Calculated properties

Crystal & Symmetry & Method & Transverse sound velocity v$_{t}$ of the polycrystalline aggregate [km s⁻¹] & Debye temperature (elastic) [K] \\
\hline
InAl$_{2}$P$_{2}$As & I-4m2 & DFT (PBEsol) & 3.234 & 378.3 \\